Computed values

Formula	Space group	Case	Functional	Result	expt.
tetragonal WSi2	I4/mmm	Ge substituting for Si, 1 in 18	GGA-PBEsol	lattice constant a 3.209 Å; lattice constant c 7.834 Å; mean distance from the doped site to its 10 nearest neighbours 2.638 Å; change in volume per atom 0.649 %	-
cubic PtAsCu₆	Fm3̄m, cubic	substitutional Hg on the Pt site, 1-in-4 replacement	GGA-PBE	lattice constant a 7.524 Å; mean distance from the doped site to its 12 nearest neighbours 2.707 Å; change in volume per atom 1.509 %	-
rock-salt caesium bromide	-	-	GGA-PBEsol	lattice constant a 7.201 Å; density 3.785 g/cm³; mean distance to the nearest neighbour 3.601 Å; mean distance from Br to its 6 nearest neighbours 3.601 Å	a = 7.23 Å (β, rock-salt); CsBr (Pm-3m): density = 4.456 g/cm³ (single crystal, 298 K)
orthorhombic HfZrTi₂O₈	Cmm2, orthorhombic	-	GGA-PBE	lattice constant a 6.732 Å; lattice constant b 6.746 Å; lattice constant c 6.224 Å	-
monoclinic ordered Ta₀.₅Nb₀.₅P	Pc, monoclinic	-	GGA-PBEsol	lattice constant a 4.688 Å; lattice constant b 4.688 Å; lattice constant c 6.110 Å; density 8.993 g/cm³; mean distance to the nearest neighbour 2.513 Å; β of the conventional cell 112.6 °	-
antiperovskite Ca3PbO	Pm-3m	Mn substituting for Pb, 1 in 8	r²SCAN	lattice constant a 4.852 Å; mean distance from the doped site to its 12 nearest neighbours 3.444 Å; change in volume per atom 0.364 %	-
monoclinic ordered WS₁.₂₅Se₀.₇₅	Pm, monoclinic	substitutional In on the W site (site 3 of 4), x_In = 12.5%	PBE+D3(BJ)	lattice constant a 5.642 Å; lattice constant b 3.258 Å; lattice constant c 12.33 Å; mean distance from the doped site to its 6 nearest neighbours 2.611 Å; change in volume per atom 3.191 %	-
monoclinic InSn	C2/m, monoclinic	-	GGA-PBEsol	lattice constant a 5.733 Å; lattice constant b 3.299 Å; lattice constant c 5.873 Å; density 7.427 g/cm³; mean distance to the nearest neighbour 3.299 Å; β of the conventional cell 109.9 °	-
As2FeAlO6	R3m	-	GGA-PBEsol	lattice constant a 5.421 Å; lattice constant c 14.25 Å	-
rhombohedral InAlO₃	R3m, rhombohedral	substitutional N on the O site (site 1 of 3), x_N = 4.76%	PBE+D3(BJ)	lattice constant a 3.262 Å; lattice constant c 18.07 Å; mean distance from the doped site to its nearest neighbour 1.906 Å; change in volume per atom 0.426 %	-
trigonal TaSiC₂	P3m1, trigonal	substitutional Al on the Si site (site 3 of 3), x_Al = 16.7%	GGA-PBEsol	lattice constant a 3.223 Å; lattice constant c 16.42 Å; mean distance from the doped site to its 4 nearest neighbours 1.997 Å; change in volume per atom 1.494 %	-
Co	Fm-3m	-	GGA-PBEsol	lattice constant a 3.461 Å; density 9.445 g/cm³; mean distance to the nearest neighbour 2.447 Å; shortest distance between two atoms 2.447 Å	a = 3.544 Å (fcc, high-temperature phase), density = 8.793 g/cm³ (fcc, 298 K, X-ray)
rhombohedral ordered AlP₀.₂₅As₀.₇₅	R3m, rhombohedral	substitutional Ga on the Al site (site 1 of 4), biaxial ε_∥ = +3% in (0001) ({111} in cubic indices), 1/16 substitution	GGA-PBEsol	lattice constant a 4.097 Å; lattice constant c 38.38 Å; mean distance from the doped site to its 4 nearest neighbours 2.464 Å; change in volume per atom -0.018 %	-
chalcopyrite Ga₀.₅Al₀.₅N	-	-	GGA-PBE	lattice constant a 4.473 Å; lattice constant c 8.952 Å	-
2-manganese tetraphosphide	-	substitutional Fe on the Mn site, x_Fe = 25%	GGA-PBE	lattice constant a 5.113 Å; lattice constant b 5.858 Å; lattice constant c 5.874 Å; mean distance from the doped site to its 6 nearest neighbours 2.265 Å; change in volume per atom 0.687 %	-
rhombohedral GdYPt₂Bi₂	R3m, rhombohedral	substitutional Sr on the Y site, 1-in-4 replacement	GGA-PBEsol	lattice constant a 4.738 Å; lattice constant c 23.22 Å; mean distance from the doped site to its 4 nearest neighbours 3.011 Å; change in volume per atom 1.588 %	-
trigonal ZrTa₂C₃	P3̄m1, trigonal	-	GGA-PBEsol	lattice constant a 3.188 Å; lattice constant c 7.824 Å; density 11.80 g/cm³; mean distance to the nearest neighbour 2.240 Å; shortest distance between two atoms 2.225 Å	-
trigonal In₅GaP₆	P31m, trigonal	-	GGA-PBE	lattice constant a 7.185 Å; lattice constant c 6.810 Å; density 4.526 g/cm³; mean distance to the nearest neighbour 2.497 Å; shortest distance between two atoms 2.406 Å	-
tetragonal WReO₆	P4/mmm, tetragonal	-	GGA-PBEsol	lattice constant a 5.358 Å; lattice constant c 3.785 Å	-
rhombohedral ordered Hf₀.₈Ti₀.₂C	R3̄m, rhombohedral	substitutional B on the C site (site 3 of 3), x_B = 5%	r²SCAN	lattice constant a 3.252 Å; lattice constant c 39.64 Å; mean distance from the doped site to its 6 nearest neighbours 2.313 Å; change in volume per atom 0.518 %	-
tetragonal ordered Al₀.₅Ga₀.₅As	I4̄m2, tetragonal	substitutional Sn on the Al site, 1-in-8 replacement	GGA-PBE	lattice constant a 8.210 Å; lattice constant c 11.57 Å; mean distance from the doped site to its 4 nearest neighbours 2.667 Å; change in volume per atom 2.449 %	-
cubic HfCoSi	F4̄3m, cubic	substitutional Ta on the Hf site, 1-in-8 replacement	GGA-PBEsol	lattice constant a 5.703 Å; mean distance from the doped site to its 4 nearest neighbours 2.404 Å; change in volume per atom -0.981 %	-
tetragonal indium(II) telluride	I4/mcm, tetragonal	-	GGA-PBE	lattice constant a 8.634 Å; lattice constant c 7.229 Å; density 5.975 g/cm³; mean distance to the nearest neighbour 3.049 Å; shortest distance between two atoms 2.860 Å	a = 8.437, c = 7.139 Å (TlSe type, tetragonal), density = 6.29 g/cm³ (tetragonal)
zinc-blende BP	F-43m	-	GGA-PBE	lattice constant a 4.546 Å	a = 4.54 Å (300 K)
monoclinic ordered Sn₀.₂Si₀.₈	C2/m, monoclinic	substitutional P on the Si site (site 4 of 4), 1-in-24 replacement	GGA-PBE	lattice constant a 7.007 Å; lattice constant b 4.025 Å; lattice constant c 16.62 Å; mean distance from the doped site to its 4 nearest neighbours 2.484 Å; change in volume per atom -0.123 %	-
ZrSnS4	P-3m1	V substituting for Zr, 1 in 4	r2SCAN+D3(BJ)	lattice constant a 3.626 Å; lattice constant c 11.71 Å; mean distance from the doped site to its 6 nearest neighbours 2.432 Å; change in volume per atom -2.647 %	-
BiFe2AlO6	R3	Sn substituting for Fe (site 1 of 2), 1 in 8	GGA-PBE	lattice constant a 5.289 Å; lattice constant c 14.29 Å; mean distance from the doped site to its 6 nearest neighbours 2.095 Å; change in volume per atom 2.431 %	-
rhombohedral NaLiTaNbO₆	R3, rhombohedral	-	GGA-PBEsol	lattice constant a 5.344 Å; lattice constant c 13.76 Å	-
cubic columbium	Im3̄m, cubic	substitutional Ti dopant, 1-in-32 replacement	GGA-PBE	lattice constant a 3.305 Å; mean distance from the doped site to its 8 nearest neighbours 2.872 Å; change in volume per atom -0.194 %	-
rhombohedral RuCo₃GeSi₃	R3, rhombohedral	substitutional Pt on the Ru site, 1-in-4 replacement	GGA-PBE	lattice constant a 6.436 Å; lattice constant c 8.016 Å; mean distance from the doped site to its 13 nearest neighbours 2.661 Å; change in volume per atom 0.350 %	-
monoclinic ordered In₀.₁₂₅Ga₀.₈₇₅Se	Pm, monoclinic	substitutional Cl on the Se site (site 8 of 8), x_Cl = 6.25%	PBE+D3(BJ)	lattice constant a 6.616 Å; lattice constant b 3.810 Å; lattice constant c 15.94 Å; mean distance from the doped site to its 3 nearest neighbours 2.753 Å; change in volume per atom 0.023 %	-
C49 titanium disilicide	-	substitutional Ge on the Si site (next to 4 Si and 4 Ti), x_Ge = 25%	GGA-PBE	lattice constant a 3.587 Å; lattice constant b 13.76 Å; lattice constant c 3.615 Å; mean distance from the doped site to its 8 nearest neighbours 2.632 Å; change in volume per atom 3.621 %	-